Simulation summary

Q: What does PET-OMat-S (machine-learned potential) give for InGa4As5 (indium gallium arsenide) (Cm, #8) (remark: without LO-TO splitting)?
A: The maximum zone-center phonon frequency (no LO-TO splitting) is 246 1/cm.

Q: What does GGA-PBEsol give for Ba3As (R-3m) (remark: without LO-TO splitting)?
A: The maximum zone-center phonon frequency (no LO-TO splitting) is 137 1/cm.

Q: What does optB88-vdW give for a neutral Zn vacancy (next to 4 S) in Mg2Zn3S4Se (Cm, #8) (30-atom simulation cell, with respect to the elemental phases) (remark: doubtful: it includes the strain energy of another functional's geometry)?
A: The E_form is 4.3 eV.

Task: estimate the r²SCAN result for a neutral Ca-on-Zn antisite defect in Ca3Cu2Zn2P4 (calcium copper zinc phosphide) (P-3m1, #164) (44-atom simulation cell, with respect to the elemental phases).
Answer: E_form -0.1 eV

Task: estimate the r²SCAN result for TaAlN2 (tantalum aluminum nitride) (P3m1, #156) (remark: without LO-TO splitting).
Answer: maximum zone-center phonon frequency (no LO-TO splitting) 727 1/cm

Q: What does GGA-PBEsol give for intermetallic LiMgWPd9 (I4/mmm, #139)?
A: The E_f is -0.3 eV atom⁻¹.

Task: estimate the rVV10 result for vanadium replacing Mo (next to 3 S and 3 Se) in W2Mo2S5Se3 (Cm, #8) (1-in-4 replacement) (remark: doubtful).
Answer: net magnetic moment of the simulation cell (spin only) 0.076 Bohr magnetons and max. atomic spin moment ms 0.029 Bohr magnetons

Q: What does LDA give for a (110) film of Pd2AgGa (about 8 Å thick)?
A: The D(E) averaged from about 0.2 eV below to about 0.2 eV above EF is 0.340 states/eV per atom.

Task: estimate the rev-vdW-DF2 result for a neutral Ga vacancy in LaPdGaN (lanthanum palladium gallium nitride) (P4/nmm, #129) (supercell size: 32 atoms).
Answer: D(E) averaged from about 0.4 eV below to about 0.4 eV above EF 0.320 states/eV per atom

Task: estimate the HSE06+D3(BJ) result for vanadium replacing Sn in HfZr2SnSe8 (hafnium zirconium tin selenide) (P-3m1, #164) (1-in-4 replacement) (remark: doubtful: the moment doesn't fit the electron count, so bands are partly filled on this k-mesh).
Answer: calculated largest Eg near the Fermi energy 0.650 eV, calculated highest occupied to lowest unoccupied eigenvalue gap 0.000 eV, net magnetic moment of the simulation cell (spin only) 1.471 Bohr magnetons and max. atomic spin moment ms 1.828 Bohr magnetons

Task: estimate the optB88-vdW result for a sheet of CuNb2Se6 (C2/m) (1 layer).
Answer: work function φ 5.2 eV

Q: What does HSE give for intermetallic Ag6Al (I4/mmm, #139)?
A: The D(E) averaged from about 0.2 eV below to about 0.2 eV above EF is 0.241 states/eV per atom.

Task: estimate the HSE result for a neutral N-on-Ge antisite defect in Zr3GeN2 (P63/mmc, #194) (supercell size: 36 atoms).
Answer: D(E) averaged from about 0.4 eV below to about 0.4 eV above EF 0.316 states/eV per atom

Task: estimate the r²SCAN result for the (11-20) facet of VMo3Ga2C2 (vanadium molybdenum gallium carbide) (P3m1, #156) (slab thickness = 6.0 Å).
Answer: mean nearest-neighbour distance 2.171 Å, film thickness t from the outermost nuclear positions 4.801 Å and minimum interatomic distance 1.911 Å

Task: estimate the WC result for manganese aluminum (Pm-3m, #221) (remark: doubtful: the result may owe much to the strain of another method's geometry).
Answer: max. atomic spin moment ms 2.453 Bohr magnetons
In the lab, MnAl (τ, P4/mmm) shows an ordered moment of 1.94 μB (for Mn).

Q: What does MACE-MPA-0 (machine-learned potential) give for FeCoB (Ima2)?
A: The polycrystalline transverse sound velocity is 4.360 km s⁻¹ and the Debye temperature derived from elastic moduli is 697.5 K.